calcite-type InBO3 was studied in PBE, where its net magnetization equals 0.00 μB per atom.